Within HSE, a Si atom (bonded to 4 N at 1.69 to 1.74 Å; 5.0 Å into the amorphous Si3N4 from the interface at the N face (000-1) of GaN) in a stack of Si<sub>3</sub>N<sub>4</sub> on polar-face GaN (remark: one small model of the interface) is found to have an IAO atomic charge of silicon in the electronic ground state of 1.50 e.

Within HISS, Si• with Ge, O and Si back bonds near the interface of HfO<sub>2</sub>/SiO<sub>2</sub> on Si<sub>0.75</sub>Ge<sub>0.25</sub>(001) coherently strained to Si (0.6 Å into the Si0.75Ge0.25 from interface 1, the upper (001) face of Si0.75Ge0.25 against SiO2, total charge 0, reaction: Si-H + HCl → Si-Cl + H2) (remark: one path at one site in one model; not checked against measurements) is found to have an initial-state energy E<sub>IS</sub> referenced to the isolated neutral passivated dangling bond and HCl(g) of -0.56 eV, a TS energy vs. isolated neutral passivated site + HCl(g) of 2.15 eV, a final-state energy relative to the isolated neutral passivated site and gas-phase HCl of -0.02 eV and a reaction energy from isolated reactants to isolated products of -0.28 eV.

Within HSE, N on Si's site in β-Si3N4 (P63/m) (charge 0, spin 1/2, about C1 symmetry, nucleus: Si with 4 N at 1.71 to 1.83 Å, 3.0 Å from the atom with the most spin) is found to have a net unpaired spin inside the atomic Voronoi polyhedron of 0.007 electrons, a s-orbital spin population in the atom's PAW sphere of 0.001 electrons, a N<sub>p</sub>↑ − N<sub>p</sub>↓ in the atom's PAW sphere of 0.003 electrons and a d-projected spin magnetization within the atom's PAW sphere of 0.001 electrons.

Within GGA-PBEsol, the band of the symmetric C-H stretch of CH3 bonded to O (3 modes per cell) at the reacting site after the step O-H* + Hf(OMe)4 → O-Hf(OMe)3* + MeOH on hydroxylated alpha-Al<sub>2</sub>O<sub>3</sub> (0001) carrying 15.3 × 10¹⁴ bridging OH/cm² (cell covering 1.4 square nanometres) (remark: the product may have lower forms) is found to have an average length of the stretching bonds of 1.110 angstrom.

Within r²SCAN+rVV10, Ca-doped wurtzite ZnO with Ca on 4.17% of cation sites (no applied stress, one SQS realization with cell contents Zn<sub>46</sub>Ca<sub>2</sub>O<sub>48</sub>) (remark: not checked against measurements) is found to have a longitudinal wave velocity along the c axis at constant electric displacement of 6.37 km s⁻¹.

A Zn atom (bonded to 3 O and 1 H; to 4 O without the defect; 1.69 Å from the defect) at an O vacancy holding two H (charge 0; as two H on metals; the missing O was bonded to 3 In and 1 Ga; nearest metals Ga at 1.7 Å, In at 2.1 Å, In at 2.3 Å, In at 2.6 Å and Zn at 3.4 Å) in amorphous InGaZnO4 was studied in r²SCAN (remark: not checked against measurements; a learned potential made the glass; with the core hole its sign may differ), where its initial-state Zn 1s binding energy relative to the average for zinc in the defect-free film equals 0.58 eV and its Zn 1s binding energy shift without final-state effects, relative to the same atom in the absence of the defect equals -0.16 eV.

atomic O adsorbed on α-cristobalite SiO2(101) with 2.4 OSiMe3 and 2.4 OH per nm² (coverage 0.61 per nm²) was studied in r²SCAN+rVV10 (remark: not checked against measurements; distant slab atoms move, so it may depend on the cell's size; one of several forms of this termination; at best metastable, as a reacted form is lower in r2SCAN+rVV10; a bond of the surface opens), where its adsorption energy, defined as E(adsorbate/surface) − E(surface) − E(free adsorbate) equals -1.49 eV and its binding energy relative to ½ O<sub>2</sub> (negative = more stable than ½ O<sub>2</sub>) equals 1.34 eV.

the reaction CuI* + SiH3* → Cu* + SiH3I* on Cu(111) was studied in harmonic transition-state theory on rev-vdW-DF2 (remark: this method missed its lab check on barriers), where its log10 of the forward reaction rate per site in s⁻¹ at unit coverages and 200 °C equals 1.3, its log10 of the forward reaction rate per site in s⁻¹ at unit coverages and 300 °C equals 3.1, its log10 of the forward reaction rate per site in s⁻¹ at unit coverages and 400 °C equals 4.4 and its log10(k<sub>rev</sub>/s⁻¹) at 300 °C, per site at unit coverages equals 12.3.